Within rSCAN, 1T-hafnium ditelluride (space group P-3m1, No. 164) is found to have a theoretical band gap of 0.00 eV.
Within HSE, Ca6SeTeS4 (space group C2) is found to have a theoretical band gap of 2.91 eV.
Al3NPAs (space group Imm2) (-3% biaxial strain in the (001) plane) was studied in PBEsol0, where its theoretical band gap equals 1.21 eV.
tetragonal AgTi4 (space group I4/mmm, No. 139) was studied in r²SCAN, where its theoretical band gap equals 0.00 eV.